- α-cristobalite SiO2(101) with 4.9 single silanols per nm², etch step (*O)3SiF + HCl(g) + NH3(g) → (*O)2SiClF + *OH + NH3(g) (HCl breaking the Si-O back bond, with NH3 as the proton's relay), 1.63 nm² cell: HSE06-D3(BJ)//r2SCAN+rVV10 with a CCSD(T) cluster correction (remark: r2SCAN+rVV10 missed its lab check on barriers; a higher saddle may lie on the way; the saddle covers only a later part of the step) energy of the transition state with respect to the infinitely separated reactants 0.41 eV
- β-Ga2O3 (C2/m), C on O's site next to Hf on Ga's site, charge -1, on the Ga site with 6 O at 1.94 to 2.08 Å and the O site with 4 Ga at 1.87 to 2.08 Å, atom: Ga with 1 C at 1.92 Å and 5 O at 1.93 to 2.48 Å, 1.9 Å from the defect: HSE06 ΔSCF on r2SCAN geometries (remark: such values missed their lab check, which had only other elements) Ga 2p XPS chemical shift vs. the equivalent site in the defect-free crystal -1.13 eV, Ga 2p core-level binding energy shift relative to the average over Ga sites in the perfect crystal -1.17 eV
- amorphous Ga-Zn oxide (Ga:Zn = 1:2), Ga atom (bonded to 4 O at 1.81 to 1.88 Å) (the lower in coupling of 2 such), defect-free, quenched sample 6: LAK on r2SCAN geometries (remark: such values missed their lab check; a learned potential made the glass; the sign means little, as η is near 1) nuclear quadrupole coupling constant C_Q of ⁷¹Ga 12.6 MHz
- AlSc (Pm3̄m), vacancy-mediated Fe diffusion, substituting for Sc, as a complex with a vacant Sc site: RPBE on r2SCAN geometries (remark: the same calculation in r2SCAN missed its lab check; may not be converged with the cell's size) extrinsic diffusion activation energy (fixed vacancy concentration) 1.07 eV
- rhombohedral perovskite lanthanum aluminate, defect pair of a Hf dopant on an Al site and a N dopant on an O site (Hf_Al–N_O), energetically preferred configuration in each charge state: DFT-HSE06 (remark: rough, as the host's stress is far from linear; not checked against measurements) relaxation volume in charge state 0 18.1 Å^3, slope of the defect formation energy versus biaxial strain in the (001) plane (tensile positive) for charge state 0 -363 meV/%, dE_f/dε for uniaxial stress ∥ [100] (ε > 0 in tension, q = 0, min. over orientations) -117 meV/%, strain sensitivity of the defect formation energy under [100] uniaxial tensile stress, signed maximum over orientations (q = 0) -9 meV/%
- reaction Rh(Me-amd)(CO)2* → Rh(Me-amd)(CO)* + CO* on Rh(111) precovered with 11.4 Al per nm², 1.57 nm² cell, Me-amd: N,N'-dimethylacetamidinate: RPBE//rev-vdW-DF2 (remark: the layer has a lower arrangement that the search missed; the barrier may be far too high, as the path may not begin at the reactant's lowest pose; the surface itself rearranges; the search may have missed a lower arrangement of the layer; only an estimate, as no saddle converged) ETS − E(gas-phase reactant) -1.03 eV
- Mn_5 cluster adsorbed on Ti(0001), lowest-energy geometry found, no chemical reaction with the support: DFT-PBEsol (remark: the same calculation in r2SCAN+rVV10 missed its lab check; includes a change of the slab's own moment; a larger cell may hold a lower, longer shape; rests on an intact structure that is metastable against reacting with the surface; the program warned about an electronic state; the slab's magnetism may be an artefact) energy required to detach a single atom from the cluster onto the bare surface as an isolated adatom 0.55 eV
- beta-silicon nitride (P6₃/m), defect pair of a Mg dopant on a Si site and a Si antisite on the N site (Mg_Si–Si_N), charge -2, spin 1/2, on the N site with 3 Si at a mean 1.74 Å, about Cs symmetry, nucleus: Si with 2 Si at 2.21 Å and 1 Mg at 2.46 Å, part of the defect and with the most spin: DFT-HSE06 Voronoi spin population of the atom 0.473 electrons, s-orbital spin population in the atom's PAW sphere 0.010 electrons, site-projected net spin of p character (PAW sphere) 0.212 electrons, d-projected spin magnetization within the atom's PAW sphere 0.006 electrons
- gaseous Cr(CO)4(CNMe), name: tetracarbonyl(methyl isocyanide)chromium: ωB97M-V//ωB97X-D3(BJ) (remark: a ground state's spin is unsure) positive-ion energy change on relaxing from the neutral's geometry -0.45 eV
- copper (Cu) (Fm3̄m), substitutional Zr-F pair (both on Cu sites), 108-site supercell, 4.24 Å apart on lattice sites 3.57 Å apart, no shared host neighbours: PBEsol on rescaled r2SCAN geometries (remark: the same calculation in r2SCAN missed its lab check on indium's pairs in Cu and Ag; the interaction reaches far, so further shells and periodic images may matter) binding energy (positive for attraction) -0.110 eV
- elementary step cyclo[C(CH₂CH₃)CH₂CH₂CH₂CH]* → cyclo[C(CH₂CH₃)CH₂CH₂CHCH]* + H* on the Ir(100) surface: harmonic transition-state theory on r2SCAN+rVV10//rev-vdW-DF2 (remark: the same calculation in rev-vdW-DF2 missed its lab check on barriers) log10 of the forward rate constant in s⁻¹ at 200 °C 10.4, log10 of the forward rate constant in s⁻¹ at 300 °C 10.9, log10 of the forward rate constant in s⁻¹ at 400 °C 11.2, base-10 logarithm of the per-site reverse rate constant in s⁻¹ at 300 °C and unit coverages 4.6, base-10 logarithm of the reactive sticking coefficient at 300 °C 0.0
- In-Zn-O in the amorphous phase (In:Zn at. ratio 5:1), O atom (bonded to 3 In and 1 Zn; 3.87 Å from the defect) at an O vacancy (charge +2; the missing O was bonded to 2 In and 1 Zn; nearest metals Zn at 2.1 Å, In at 2.5 Å, In at 2.5 Å, Zn at 2.6 Å and In at 3.4 Å): DFT-r2SCAN (remark: such values missed their lab check; a learned potential made the glass) ¹⁷O C_Q 3.70 MHz, quadrupolar asymmetry parameter ηQ 0.16
- aqueous cleavage of the Ti-N bond of Ti(OOH)(OH)2-NHTi(OH)3 (a cluster model of titanium nitride in peroxide) by water, model with 3 extra explicit waters, bond hydrolysis in pure water: B3LYP-D4/C-PCM (remark: this method missed its lab check; the metal has fewer neighbors than in many solids, so may react far more easily than its film; the metal may hold too few waters; ωB97M-V's barriers on metals are below measured ones; forms with a further bridge, which can be much lower, were left out) free energy rise between the two structures that determine the ωB97M-V barrier (25 °C) 6.5 kJ mol⁻¹
- hydrolysis of the Si–O bond in the SiO₂ cluster model Si(OSiH₃)(OH)₂-OSiH₃ by H2O in aqueous solution, 6 additional explicit water molecules, pure water, associative mechanism: ωB97M-V/C-PCM//B3LYP-D4 (remark: this method missed its lab check; the change with temperature is unreliable) log10(k_Eyring/s⁻¹) per bond at 80 °C in pure water -1.0, log10(k_Eyring/s⁻¹) per bond at 160 °C in pure water -0.5
- the aqueous cleavage of the Si-N bond of Si(OH)3-NHSiH3 (a cluster model of silicon nitride) by HF, 4 further explicit waters, etchant at 1 mol/L, associative path: ωB97M-V/SMD//B3LYP-D4 (remark: this method missed its lab check) ΔEel(separated reactants → reactant complex) -41.9 kJ mol⁻¹, electronic energy of transition state 1 (silicon–fluorine bond formation) referenced to the infinitely separated reactants -27.3 kJ mol⁻¹, Eel(adduct intermediate) − Eel(separated reactants) -90.6 kJ mol⁻¹, electronic energy of TS2 (Si-N bond cleavage) relative to the separated reactants -66.9 kJ mol⁻¹, Eel(product complex) − Eel(separated reactants) -96.9 kJ mol⁻¹
- wurtzite gallium nitride, defect pair of a Be dopant on a Ga site and a F dopant on a N site (Be_Ga–F_N), charge -1, C1 but nearly Cs symmetry, local vibrational mode: the 2nd highest of 4, in a phonon gap: DFT-r2SCAN (remark: its lab check passed, but had no case like this) harmonic vibrational frequency 479 1/cm